We ran r²SCAN on vacancy-mediated Y diffusion in Hf (hafnium) (space group P6₃/mmc, No. 194) (occupying the Hf lattice site, associated with a missing Hf atom) and found that its magnetic moment of Y (at the transition state) is 0 μB, its relaxation volume (at the transition state) is -1.3 Å³ and its shortest Y-Hf distance (at the transition state) is 3.09 Å.
We ran r²SCAN on the point defect Y_Cu in CuAl₂ (copper dialuminide) (space group I4/mcm, No. 140) and found that its magnetic moment of Y is 0 μB, its relaxation volume is 28.7 Å³, its shortest Y-Cu distance is 2.61 Å and its shortest Y-Al distance is 2.74 Å.